DFT results

Task: estimate the r²SCAN result for orthorhombic Fe₇Ni₅ (Cmmm).
Answer: bulk resistivity times mean free path along the axis where the product is largest 11.5 ×10⁻¹⁶ Ω m² and transport spin polarisation 86 %

Q: What does r2SCAN+U+rVV10 shifted to the HSE06 gap give for monoclinic TlCoScCl₆ (C2)?
A: The principal refractive index at 589 nm (4° from a) is 1.89, the n_b(589 nm) is 1.90 and the refractive index at 589 nm for light polarized nearly perpendicular to the ab plane is 1.91.

Task: estimate the r²SCAN result for monoclinic V₆CP₂ (C2/m).
Answer: plasma frequency ω_p 3.35 eV, rms band velocity at the Fermi level 3.17 ×10⁵ m/s, figure of merit ρ_0λ 14.7 ×10⁻¹⁶ Ω m², plasma frequency along the direction where it is lowest 3.21 eV, largest principal value of ω_p 3.53 eV and ρ_0λ along the best axis 13.6 ×10⁻¹⁶ Ω m²

Q: What does r²SCAN give for tetragonal Mn₂Co₂IrPtGa₂ (P4̄m2)?
A: The net magnetization is 1.2 Bohr magnetons per atom.

Task: estimate the r²SCAN result for tetragonal YRh₂Ga (P4/mmm).
Answer: heat of formation -0.8 eV per atom

Task: estimate the r²SCAN result for monoclinic Sr₄Pd₂Ag₅ (P2/m).
Answer: elastic tensor component C11 70.6 GPa, elastic tensor component C12 34.3 GPa, elastic tensor component C13 28.1 GPa, elastic tensor component C22 64.4 GPa, elastic tensor component C23 39.0 GPa and elastic tensor component C33 63.9 GPa

Task: estimate the r2SCAN+rVV10 result for orthorhombic CsK₄Cl₅ (Immm).
Answer: V_zz(Cs) 6.66 ×10²¹ V/m², asymmetry parameter of the electric field gradient at Cs 0.53, magnitude of C_Q(Cs) 0.552 MHz and maximum cesium nuclear quadrupole resonance (NQR) frequency 0.115 MHz

Task: estimate the r2SCAN shifted to the HSE06 gap result for trigonal Rb₃LuSb₂O₆ (P3̄m1).
Answer: ordinary-ray index of refraction at a wavelength of 589 nm 1.95 and refractive index n in the crystallographic c direction at λ = 589 nm 1.86

Task: estimate the r²SCAN result for V₄AlC₃ MAX phase.
Answer: ε″ (interband, 0.5 eV) 24, ε″ (interband, 0.75 eV) 20, ε″ (interband, 1 eV) 30, ε″ (interband, 1.25 eV) 42, ε″ (interband, 1.5 eV) 44 and ε″ (interband, 2 eV) 22

Q: What does r²SCAN give for orthorhombic Li₃IrH₄ (Cmcm)?
A: The heat of formation is -0.5 eV per atom.

Q: What does r²SCAN give for Cr3FeAl2 (P4mm)?
A: The heat of formation is -0.1 eV per atom.

Q: What does r2SCAN+U shifted to the HSE06 gap give for orthorhombic LiScVO₄ (Imma)?
A: The direct absorption edge (α = 1 μm⁻¹) is 3.18 eV, the calculated optical absorption onset relative to E_g is 0.56 eV, the direct absorption edge (α = 10 μm⁻¹) is 4.71 eV, the α_direct at λ = 589 nm is 0.00 per μm and the photovoltaic efficiency limit of a 0.5 μm film from direct optical transitions is 1.4 %.